- CaIn2O4 (I4/mmm): DFT (LDA) directionally averaged hole effective mass (harmonic mean) 1.560 m0
- CuCN (P6mm, hexagonal), (11-20) in-plane biaxial strain of +2.4%: SCAN+rVV10 directionally averaged hole effective mass (harmonic mean) 2.136 m0, strain energy per atom 17.44 meV/atom, average in-plane normal stress (+ tensile, − compressive) 7.951 GPa
- BiY2FeO6 (R3, rhombohedral): DFT-PBEsol (remark: not the ground state) directionally averaged hole effective mass (harmonic mean) 1.761 m0, G_Hill 47.06 GPa, VRH Young's modulus 126.8 GPa, elastic tensor component C11 243.8 GPa, elastic tensor component C12 138.3 GPa, elastic tensor component C13 102.8 GPa
- As2S2Se (Pnnm, orthorhombic): DFT-HSE06 directionally averaged hole effective mass (harmonic mean) 0.216 m0
- CsPF4 (C2): DFT-r2SCAN (remark: doubtful) directionally averaged hole effective mass (harmonic mean) 5.435 m0
- Ba3AsClBr2 (P4/mmm, tetragonal): r2SCAN+rVV10 directionally averaged hole effective mass (harmonic mean) 0.372 m0
- K2Cd2STeSe (Cm), -1.5% biaxial strain in the (001) plane: DFT-r2SCAN (remark: doubtful) directionally averaged hole effective mass (harmonic mean) 0.551 m0
- C7H6FN3O4S2 (P1, triclinic), (001) in-plane biaxial strain of +1.2%: optB88-vdW (remark: doubtful) directionally averaged hole effective mass (harmonic mean) 6.771 m0
- N (C2/m, monoclinic), at 0.5 GPa: GLLB-SC (remark: doubtful: the differences between the cells may be largely numerical noise or rounding) directionally averaged hole effective mass (harmonic mean) 6.319 m0
- C4H6Te2 (Fdd2, orthorhombic): LAK (remark: doubtful) directionally averaged hole effective mass (harmonic mean) 2.760 m0
- Rb2CsNbO4 (I-42m, tetragonal): DFT-PBEsol (remark: doubtful) directionally averaged hole effective mass (harmonic mean) 2.910 m0
- hexagonal WO3 (P6/mmm, hexagonal): DFT-r2SCAN (remark: doubtful) directionally averaged hole effective mass (harmonic mean) 1.839 m0